Calculations on the dissociation of adsorbed Si2Cl6 into adsorbed SiCl2SiCl3 and Cl on the F-covered, Si-terminated TaSi2(10-12) surface (15.7 F nm⁻²) (slab area 1.53 × 10⁻¹⁴ cm² per cell) with harmonic transition-state theory on optB88-vdW//rev-vdW-DF2 (remark: the same calculation in rev-vdW-DF2 missed its lab check on clean surfaces' barriers; the layer has a lower arrangement that the search missed; the barrier may be far too high, as the path may not begin at the reactant's lowest pose; the surface itself rearranges; counts from the reactant's rearranged layer; the top may be too high, as its layer is in a higher form than the reactant's; the search may have missed a lower arrangement of the layer; may include a further rebuilding of the surface; no saddle was found on the path; may be too fast, as any rise to the separated fragments isn't counted) yield a decadic logarithm of the reactive sticking coefficient at 300 °C in the absence of blocking by the layer of -17.9. Calculations on C_3≡C• near the diamond(111) interface with SiO2 (0.9 Å into the diamond from interface 1) with HISS (remark: one site in one model; the same calculation in HSE06 failed its lab check on Si and SiC) yield an effective U for charge state 0 of 3.65 eV. With RPBE ΔSCF on r2SCAN+rVV10 geometries, we obtain for a C atom (in C14H17Ru; bonded to 2 H and 2 C; one of 2 alike) of reacted Ru(EtCp)2 (split into C14H17Ru (on Ta) and H (on Ta)) on bare Ta(110) (coverage 0.81 per nm²) (remark: its lab check passed, but had no case like this; other products may be lower; a charge-transfer final state, so the main line may lie higher) an E_B(C 1s) (E_F = 0, calibrated to one experimental line) of 285.26 eV. Calculations on the reaction O-H* + Fe(iPr-amd)2 → O-Fe(iPr-amd)* + HiPr-amd (first ligand exchange; iPr-amd = N,N'-diisopropylacetamidinato) on hydroxylated alpha-Al2O3 (0001) surface with 15.3 bridging OH groups per square nanometre (slab model with a 1.37 nm² lateral cell) with ωB97M-V//r2SCAN+rVV10 (remark: r2SCAN+rVV10 missed its lab check on barriers; crowded by its periodic images) yield a ΔE‡ (from the adsorbed state) of 0.44 eV, an E_TS relative to separated reactants of -1.18 eV and a reverse barrier from the adsorbed products of 0.50 eV. Calculations on an O atom (in C2H3O2; bonded to C, and to Si of the surface; one of 2 alike) of reacted acetic acid (split into C2H3O2 (on Si) and H (on N)) on clean β-Si3N4(10-10) slab (θ = 0.76 nm⁻²) with r2SCAN ΔSCF on r2SCAN+rVV10 geometries (remark: its lab check passed, but had no case like this; other products may be lower; less sure, as electrons probably drifted into a level that the hole pulls down) yield an O 1s core ionization energy (relative to the vacuum level of the surface with no adsorbate, calibrated using one experimental peak) of 540.36 eV. Calculations on B_{Si}–Be_{Si} in 4H-SiC (4H polytype, charge 0, spin 1/2, on the hexagonal site of Si and the hexagonal site of Si, about C1 symmetry, nucleus: Si with 4 C at 1.87 to 1.90 Å, 1.87 Å from the atom with the most spin) with HSE (remark: the cell is far too small for this state; the isotropic part lacks core polarization) yield a ²⁹Si Fermi contact term of 11.2 MHz and a ²⁹Si anisotropic hyperfine parameter b (with A∥ = a + 2b) of -0.57 MHz. Calculations on layered Y-doped Pca2₁ HfO2, Y on 12.5% of cation sites filling adjacent cation planes ⊥ b in turn, with compensating vacancies on 3.12% of O sites (cell and ions relaxed to zero stress, Hf28Y4O62 cell, single-domain state, 1 along the long axis, 3 along P measured from the fluorite phase) with r2SCAN+rVV10 yield a frozen-ion piezoelectric stress coefficient e33 of 0.49 C/m², an internal-strain contribution to the piezoelectric constant e33 of -1.54 C/m² and an unrelaxed-ion elastic constant C33 of 435 GPa. Calculations on the bound H–vacancy pair, with the vacancy on the N site, in tetragonal Ta4N5 [I4/m] (lowest-energy N site, H coordinated by 5 Ta, vacancy formation energy included, H referenced to H2 gas and N to the pure element) with PBEsol on rescaled r2SCAN geometries (remark: not checked against measurements) yield an E_sol (no ZPE) of 2.66 eV and a solution energy including r2SCAN zero-point energy of 2.70 eV.